Calculated properties

formula, theory, result
-2%-strained Sc(1 ML)/Zr(0001) surface with adsorbed oxygen, "r²SCAN (our DFT code, free layers: 2, k points: 12, layers: 4)", adsorption energy of oxygen at a coverage of 1/4 ML -6.36 eV; ΔΦ at 1/4 ML -0.31 eV
Σ5(310) CSL boundary of Cu (cell enlarged 2-fold) hosting S in interstitial cavity 1, r²SCAN, segregation energy per defect -0.739 eV; GB excess volume 0.584 Å; GB resistance-area product (RA) 0.4545 fΩ m²
Σ5(100) twist GB of Mo with its roomy lattice site vacant, "LDA (SIESTA, on a learned potential's structure, single-ζ)", GB resistance-area product (RA) 0.9308 fΩ m²
"aluminum dopant replacing silicon at film site 7, next to 6 Ti and 2 Si atoms, in sample 1 of an amorphous Ti0.50Si0.50 contact to silicon", "PET-MAD (a learned potential, unrelaxed)", impurity segregation energy from the bulk -0.353 eV
"Sb for Ge in the film (site 4, with 6 Ti as neighbours) at a contact of amorphous Ti0.50(Si,Ge)0.50 on Si0.5Ge0.5, sample 21", "r²SCAN (VASP, relaxed, spin orbit: False)", impurity segregation energy from the bulk -1.37 eV; electron SBH shift 0.0207 eV; volume expansion caused by the dopant 7.70 Å3
"Σ9(221) grain boundary in Cu with C in hole 1 and C in hole 3 and O for its roomy atom, in a 3-fold cell", PET-MAD (a learned potential), segregation energy per defect -0.671 eV; GB energy 0.315 J m-2; GB excess volume 0.593 Å
the insertion of AlF into H3Si-Cl, "OrbMol (a learned potential, on PBE0 structures)", binding energy of the pre-reaction complex 13.61 kJ mol⁻¹; ΔE‡ for insertion 83.32 kJ mol⁻¹; reaction energy ΔE -113.01 kJ mol⁻¹
"P hopping along O-Si⁴⁺-O at a Si(110)/SiO2 interface, model C (around 31: Si-O-Si 156° and 168°)", PET-MAD (a learned potential), formation energy (reference: atom in c-Si) 4.47 eV; reaction energy of the hop -0.548 eV
Co Σ11(113) GB + N_i (site 1) + N_i (site 2), PET-OMATPES (a learned potential), segregation energy per defect -0.0572 eV; GB energy 0.402 J m-2; GB excess volume 0.766 Å
"As hopping along O-Si⁴⁺-S(for O) at a Si(110)/SiO2 interface, model E (around 25: Si-O-Si 157° and 138°) at +1.5% strain", PET-MAD (a learned potential), formation energy (reference: atom in c-Si) 3.38 eV; reaction energy of the hop -0.666 eV
Mo Σ3(111) CSL boundary with C solute in interstitial void no. 1 (3-fold simulation cell), "PET-MAD (a learned potential, grain ang: 18, relaxed ang: 13)", segregation energy per defect -1.57 eV; GB energy 1.31 J m-2; GB excess volume 0.267 Å
O* on the Re monolayer of Re/Ir/Pd(111) with -3.5% applied strain, the mean of r²SCAN and BEEF-vdW, adsorption energy of oxygen at a coverage of 1/4 ML -3.18 eV; incremental adsorption energy of O from 1/4 to 1/2 ML coverage -3.12 eV; adsorption energy of oxygen on increasing the coverage from 1/2 to 1 ML -2.84 eV; ν_⊥(O) at 1/4 ML 557 1/cm; energy of interchanging the first and second layers of the O-covered surface 0.61 eV per atom
+2%-strained W(1 ML)/Pt(111) surface with adsorbed oxygen, PET-MAD (a learned potential), adsorption energy of oxygen at a coverage of 1/4 ML -5.46 eV; incremental adsorption energy of O from 1/4 to 1/2 ML coverage -5.62 eV; adsorption energy of oxygen on increasing the coverage from 1/2 to 1 ML -4.91 eV; ν_⊥(O) at 1/4 ML 510 1/cm
"Al-doped a-Ti0.50(Si,Ge)0.50/Si0.5Ge0.5 contact sample 2 (dopant on Si site 1, plane 5, coordination: 2 Ge + 2 Si)", "r²SCAN (VASP, relaxed, k points: 4)", impurity segregation energy from the bulk -0.314 eV; electron SBH shift 0.786 eV; volume expansion caused by the dopant 1.32 Å3
+7%-strained ruthenium (0001) surface with adsorbed O atoms, "BEEF-vdW (Quantum ESPRESSO, free layers: 2, k points: 12, layers: 4)", adsorption energy of oxygen at a coverage of 1/4 ML -3.02 eV; ν_⊥(O) at 1/4 ML 398 1/cm
"O-Si(IV)-O pathway for oxygen transport in amorphous SiO2 (structure A, around site 123, 155° and 147° Si-O-Si linkages)", PET-MAD (a learned potential), reaction energy of the hop 0.0584 eV; energy barrier for the hop 1.63 eV
"antimony atom replacing silicon at film site 10, with 4 titanium and 3 silicon neighbours, in wide sample 10 of an amorphous Ti0.50Si0.50 contact to silicon", a tunnelling model on HSE06 + SOC, log10(contact resistivity in ohm-cm²) -9.01
"B hopping along O-Si⁴⁺-NH(for O) at a thick rough Si(001)/SiO2 interface, model C (around 24: Si-O-Si 136° and 125°) at -2.0% strain with charge +1", HSE, reaction energy of the hop -0.541 eV; energy barrier for the hop 1.47 eV
chemisorbed oxygen on Zr(0001) dosed at 600 K with 1 L of O2, the mean of r²SCAN and BEEF-vdW, differential O adsorption energy at the final coverage -6.04 eV; average adsorption energy per O atom -6.04 eV
Si hopping along O-Si⁴⁺-O in amorphous SiO2 with an oxygen vacancy (around 13: Si-O-Si 120° and 151°), PET-MAD (a learned potential), formation energy (reference: atom in c-Si) 4.49 eV; reaction energy of the hop -0.428 eV; energy barrier for the hop 1.11 eV
"S_Ge defect at film site 8 of the a-Ti0.50(Si,Ge)0.50/Si0.5Ge0.5 contact (coordinated by 4 Ti and 2 Ge, wide sample 3)", "a tunnelling model on r²SCAN (VASP, relaxed, k points: 3)", log10(contact resistivity in ohm-cm²) -8.98
Σ9(114) coincidence-site-lattice boundary in tungsten hosting boron in interstitial cavity no. 1, PET-MAD (a learned potential), segregation energy per defect -3.48 eV; GB energy -0.216 J m-2; GB excess volume 0.464 Å
"Σ27(552) grain boundary in Mo, second form, with S for its roomy atom and its tight atom taken out", PET-MAD (a learned potential), segregation energy per defect -1.86 eV; GB excess volume 0.621 Å
O/Pt(111) adsorption system, "r²SCAN (our DFT code, four layers)", adsorption energy of oxygen at a coverage of 1/4 ML -1.22 eV; incremental adsorption energy of O from 1/4 to 1/2 ML coverage -0.682 eV; adsorption energy of oxygen on increasing the coverage from 1/2 to 1 ML 0.524 eV; ΔΦ at 1/4 ML 0.09 eV; ν_⊥(O) at 1/4 ML 471 1/cm
"Ga_Ge at the a-Ti0.50(Si,Ge)0.50/Si0.5Ge0.5 contact (plane 5, site 8, 1 Ge + 3 Si neighbours, wide sample 3)", HSE06 + SOC, impurity segregation energy from the bulk -0.348 eV; electron SBH shift 0.428 eV
"selenium atom replacing silicon at film site 5, with 6 titanium and 2 silicon neighbours, in wide sample 4 of an amorphous Ti0.50Si0.50 contact to silicon", "r²SCAN (VASP, relaxed, force limit: 0.01)", impurity segregation energy from the bulk -1.96 eV; electron SBH shift 0.0218 eV; volume expansion caused by the dopant 4.29 Å3
a Σ13(510) grain boundary in Cu with its roomy atom taken out and its tight atom taken out, PET-MAD (a learned potential), segregation energy per defect -0.403 eV; GB excess volume 0.708 Å
"interfacial As diffusing along the Se-Si(IV)-O pathway at SiO2/Si(111) with Se in place of one O (model D, around site no. 14, θ(Si-O-Si) = 133° and 164°)", PET-MAD (a learned potential), formation energy (reference: atom in c-Si) 3.98 eV; reaction energy of the hop 0.615 eV
a Σ17(410) grain boundary in Co with F in hole 1 and F in hole 3, r²SCAN, segregation energy per defect -2.30 eV; GB energy -1.51 J m-2; GB excess volume 0.987 Å
O/Au(111) adsorption system, the mean of r²SCAN and BEEF-vdW, adsorption energy of oxygen at a coverage of 1/4 ML -0.0505 eV; incremental adsorption energy of O from 1/4 to 1/2 ML coverage 0.658 eV; adsorption energy of oxygen on increasing the coverage from 1/2 to 1 ML 1.78 eV; ΔΦ at 1/4 ML 0.66 eV; ν_⊥(O) at 1/4 ML 366 1/cm; energy of interchanging the first and second layers of the O-covered surface 0.00 eV per atom
"substitutional P on Si site 3 of plane 5, with 4 Si nearest neighbors, in wide sample 3 of an amorphous Ti0.50Si0.50 contact to Si", "HSE06 (VASP, unrelaxed)", impurity segregation energy from the bulk -0.353 eV; electron SBH shift -0.383 eV
+3%-strained rhenium (0001) surface with adsorbed O atoms, "BEEF-vdW (VASP, free layers: 2, layers: 4)", adsorption energy of oxygen at a coverage of 1/4 ML -3.60 eV; incremental adsorption energy of O from 1/4 to 1/2 ML coverage -3.49 eV; ΔΦ at 1/4 ML 0.06 eV; ν_⊥(O) at 1/4 ML 498 1/cm